With r2SCAN, we obtain for Sc₂PSb [P6₃/mmc] (on the lattice of Sc2PBi) a density of states within about 0.2 eV of the Fermi energy of 0.289 states/eV per atom, a Voigt–Reuss–Hill shear modulus of 47.71 GPa, an E_Hill of 118.2 GPa, an elastic tensor component C11 of 121.2 GPa, an elastic tensor component C12 of 41.74 GPa and an elastic tensor component C13 of 54.15 GPa.
Calculations on Mo₅Ti [P3̄m1] with HSE06 yield a density of states within about 0.2 eV of the Fermi energy of 0.467 states/eV per atom.
Calculations on Ce₂GeCl₂ [P3̄m1] (at 2 GPa) with MS1 yield a density of states within about 0.2 eV of the Fermi energy of 0.818 states/eV per atom, a degree of spin polarisation around EF of 96.19 % and a maximum site-projected spin moment of 0.893 Bohr magnetons.
With r2SCAN+rVV10, we obtain for GeMnSe₄ [C2/m] a density of states within about 0.2 eV of the Fermi energy of 0.219 states/eV per atom, a degree of spin polarisation around EF of 18.15 %, a Voigt–Reuss–Hill shear modulus of 19.17 GPa, an E_Hill of 48.94 GPa, a maximum site-projected spin moment of 3.259 Bohr magnetons and a Poisson's ratio from the Hill-averaged bulk and shear moduli of 0.276.
Calculations on TaTi₄Si₅ [P4/mmm] (on the lattice of Ti4TaAl5) with r2SCAN yield a density of states within about 0.2 eV of the Fermi energy of 0.568 states/eV per atom.
Calculations on Al₄Nb₂Zr [I4/mmm] with SG4 yield a density of states within about 0.2 eV of the Fermi energy of 0.319 states/eV per atom.
Calculations on TaZnCd2In3 [C2/m] (on the lattice of VZnCd2In3) with r2SCAN+rVV10 yield a density of states within about 0.2 eV of the Fermi energy of 0.222 states/eV per atom.
With revTPSS, we obtain for Al₃Ag₄ [I4mm] (+2.4% biaxial strain in the (001) plane) a density of states within about 0.2 eV of the Fermi energy of 0.416 states/eV per atom.
Calculations on Sn₆AuCu₃ [R3̄m] with PBEsol yield a density of states within about 0.2 eV of the Fermi energy of 0.412 states/eV per atom, a Voigt–Reuss–Hill shear modulus of 23.29 GPa, an E_Hill of 63.76 GPa, an elastic tensor component C11 of 109.0 GPa, an elastic tensor component C12 of 67.78 GPa and an elastic tensor component C13 of 63.94 GPa.
With v2-sregTM, we obtain for MnNi₃Y₂Ge₄ [P4̄m2] a density of states within about 0.2 eV of the Fermi energy of 0.532 states/eV per atom and a maximum site-projected spin moment of 3.235 Bohr magnetons.
With PBEsol, we obtain for HfZrTaS6 [R3] a density of states within about 0.2 eV of the Fermi energy of 0.399 states/eV per atom.
With vdW-DF-cx, we obtain for CdCu₇ [Fm3̄m] (+0.75% uniaxial strain along [001]) a density of states within about 0.2 eV of the Fermi energy of 0.313 states/eV per atom.